Computed values

Ca2Cu2In in P4/mbm, No. 127 by r²SCAN => shear modulus 20 GPa, Young's modulus 54 GPa
OsO2F in C2221 by r²SCAN+rVV10 => energy of formation -1.36 eV/atom
GeSiH2 in P213 by HSE => computed band gap 3.70 eV
AlMn2Ni in P4mm, No. 99 by r²SCAN+rVV10 => largest atomic moment 3.73 μB, magnetisation 0.00 T, size of the spin polarisation at Fermi level 0.0 %, lead of parallel spins over the best other order -160 meV per magnetic atom
Mg4NaSb3 in R-3m, No. 166, NM calculation by r²SCAN+rVV10 => energy of formation -0.54 eV/atom
CaN2Ti in I-42d, No. 122 by GGA-PBE => computed least direct gap 2.68 eV
F6Mn3Si2 in R-3m, No. 166 by r²SCAN+U => computed least direct gap 2.04 eV
AlC2LiN4 in C2/m, No. 12 by GGA-PBEsol => density 2.43 g/cm³
BC in C2/m, No. 12 by HSE => computed least direct gap 4.71 eV, density 2.47 g/cm³
Cl6TcV in P-31m, No. 162 by r²SCAN+U+rVV10 => net moment 0.75 μB/atom
Cs2Mg(TeO3)2 in C2 by r²SCAN+rVV10 => energy of formation -1.73 eV/atom
AuCl6Cs2Li in C2/m, No. 12 by DD-r²SCANH with spin-orbit coupling => computed band gap 2.96 eV